Calculated properties

crystal; case; functional; remark; E − 0.25 E(perovskite BaZrO3) − 0.75 E(perovskite CaZrO3) [meV per formula unit]
perovskite BaZrO3 with 6 Ca for Ba in 8 formula units; one quasi-random cell, stress-free; DFT-LDA; "not checked against measurements; the perovskite cell's tilts and polarity may come from its cation order"; 129.6